Calculated properties

PBEsol+U run on spinel ZnGa2O4 (Fd-3m), +0.8% uniaxial strain along [001] finished: mean electron effective mass = 0.24 electron masses
rVV10 run on C3H6Cl6Si3 (P-1, no. 2), at 2 GPa (remark: doubtful) finished: mean electron effective mass = 2.30 electron masses